Simulation summary

1. V4CN (space group C2/m): r²SCAN heat of formation -0.81 eV per atom
2. MgZnTi2O6 (space group R3): HSE net spin moment 0.00 μB per atom
3. SrZn2N2 (space group P-3m1): HSE highest principal lattice thermal conductivity at 300 K from the Peierls–Boltzmann equation with the HSE06 hybrid functional 9.24 W/m·K
4. BaTe3O7(011) surface (space group P21/c): r²SCAN ionization potential 5.75 eV
5. Cs2CrO4 (space group Pnma): HSE HSE06 birefringence at 193 nm 0.098, refractive index n at 193 nm from the HSE06 band structure 2.00
6. BaSiN2 (space group Cmce): G0W0 from r2SCAN n-type Fermi surface complexity factor Nv*K* from G0W0 3.9, G₀W₀ conduction-band effective mass in the light-mass direction 0.70 m0, electron effective mass m* from one-shot GW along the axis of largest mass 1.14 m0, assured Fermi surface complexity factor for electrons from G0W0 3.9, assured conduction-band density of states effective mass in the G0W0 approximation 2.32 m0
7. La2Al7(20-1) surface (space group C2/m): r²SCAN surface energy γ 0.93 J/m2
8. melilite-type Sr2ZnGe2O7: the Bethe-Salpeter equation (on r2SCAN's bands, from G0W0's gap) computed first bright exciton energy (based on the G0W0 gap) 5.43 eV
9. HfWSi (space group Pnma): r²SCAN computed band gap 0.00 eV
10. HfSnO4 (space group Cmmm): r²SCAN ρ_calc 8.09 g/cc, formation energy with respect to competing phases 26 meV atom⁻¹, cohesive energy 6.31 eV per atom
11. Ag2HgGeSe4 (space group I-42m): r2SCAN+rVV10 ρ_calc 6.38 g/cc, formation energy with respect to competing phases 22 meV atom⁻¹, cohesive energy 2.95 eV per atom
12. CdPbGeAsP (space group P1): HSE ρ_calc 6.61 g/cc, formation energy with respect to competing phases 138 meV atom⁻¹
13. Y3Ru2Cu (space group P4/mmm), spin-orbit: if heavy: r²SCAN lowest principal value of ρe-ph at 300 K from r2SCAN with any correction for spin-orbit interaction 10.08 uOhm cm, resistivity anisotropy ρ_max/ρ_min (r2SCAN, with any spin-orbit correction) 1.50, phonon contribution to the electrical resistivity at 77 K (Ziman formula) 2.37 uOhm cm, phonon-limited TCR at 300 K (r2SCAN, including any SOC correction) 0.352 % per K, Drude relaxation time at 300 K (r2SCAN, with any spin-orbit correction) 17.5 fs, plasma frequency (r2SCAN, with any SOC correction) 4.64 eV
14. Sr2GaSbO6 (space group R-3): r²SCAN heat of formation -2.47 eV per atom
15. Na2La2TiW2O12 (space group R-3), no spin: r²SCAN V/N 12.6 Å³ per atom
16. ordered Mg0.25Cd0.5Zn0.25Te (space group I-4): r2SCAN with the gap of HSE06, with independent particles thin-film extinction coefficient (k) at λ = 193 nm 2.09, film refractive index at 193 nm 2.05